When the reaction SiH3CH3(g) + H* → SiH2CH3* + H2(g) (exchange with a surface group; the molecule's Si atom gives one of its own H atoms to the leaving group, and takes the surface's) at a surface Si atom on Si(110) covered with adsorbed hydrogen (in-plane supercell area of 1.25 nm²) is calculated with r²SCAN+rVV10, the zero-point correction to the activation barrier (from the adsorbed state) is -0.11 eV, the zero-point correction to the transition-state energy (relative to the separated reactants) is -0.09 eV, the zero-point correction to the adsorption energy before reaction is 0.02 eV and the zero-point correction to the reaction energy (from the separated reactants to the separated products) is -0.10 eV.